Computed values

When hexagonal Tc3B4C (P-6m2) is calculated with r2SCAN, the density is 7.91 g/cm³, the cohesive energy is 6.75 eV/atom and the states at Fermi level is 0.228 per eV per atom. When rhombohedral Pt3Pd3Ti2 (R-3m) is calculated with r2SCAN, the density is 13.94 g/cm³, the energy above competing phases is -14 meV/atom, the cohesive energy is 5.65 eV/atom and the states at Fermi level is 0.24 per eV per atom. We ran r2SCAN+rVV10 on tetragonal Bi5Hg2Li3Na2 (I4mm) and found that its density is 8.33 g/cm³, its energy above competing phases is 21 meV/atom, its cohesive energy is 2.10 eV/atom and its states at Fermi level is 0.26 per eV per atom. When tetragonal Pt2BaLi2 (I4/mmm) is calculated with r2SCAN, the density is 8.65 g/cm³, the energy above competing phases is 66 meV/atom, the cohesive energy is 3.94 eV/atom and the states at Fermi level is 0.13 per eV per atom. We ran r2SCAN+D4 on Li2GeF6 (P-31m) and found that its density is 3.88 g/cm³ and its energy above competing phases is 14 meV/atom. We ran r2SCAN on monoclinic U2Rb2O7 (C2/m) and found that its density is 6.13 g/cm³, its energy above competing phases is 43 meV/atom and its cohesive energy is 5.96 eV/atom. When tetragonal NiSrBN (P4/nmm) is calculated with r2SCAN, the density is 5.40 g/cm³, the energy above competing phases is 29 meV/atom, the cohesive energy is 5.19 eV/atom and the states at Fermi level is 0.08 per eV per atom. When orthorhombic Mo2P (Amm2) is calculated with r2SCAN, the density is 8.31 g/cm³, the cohesive energy is 5.19 eV/atom and the states at Fermi level is 0.598 per eV per atom. We ran r2SCAN+rVV10 on monoclinic ZrS3C2N2 (C2/m) and found that its density is 2.23 g/cm³ and its cohesive energy is 5.42 eV/atom. When cubic InCd2Y (Fm-3m) is calculated with PBEsol, the density is 7.79 g/cm³ and the states at Fermi level is 0.26 per eV per atom. When trigonal Ga4Mg3Se6S3 (P-3m1) is calculated with r2SCAN+rVV10, the density is 4.27 g/cm³, the energy above competing phases is 10 meV/atom and the cohesive energy is 3.75 eV/atom. When ThIr2Si2 (P4/nmm) is calculated with r2SCAN, the density is 12.89 g/cm³, the energy above competing phases is -95 meV/atom, the cohesive energy is 7.07 eV/atom and the states at Fermi level is 0.53 per eV per atom. When cubic In2ErPm (Fm-3m) is calculated with r2SCAN, the density is 8.39 g/cm³, the energy above competing phases is 10 meV/atom and the states at Fermi level is 0.49 per eV per atom. We ran r2SCAN+rVV10 on KTa2S4 (P2/m) and found that its density is 5.59 g/cm³, its energy above competing phases is 129 meV/atom, its cohesive energy is 5.54 eV/atom and its states at Fermi level is 0.43 per eV per atom. We ran r2SCAN+rVV10 on trigonal Na2TeCl6 (P-31m) and found that its density is 2.78 g/cm³ and its cohesive energy is 2.77 eV/atom. When CrB-type NbB is calculated with r2SCAN, the density is 7.54 g/cm³, the energy above competing phases is -49 meV/atom, the cohesive energy is 7.16 eV/atom and the states at Fermi level is 0.23 per eV per atom. Measurements on it find a density of 7.6 g/cm³ (orthorhombic, calculated from the unit cell).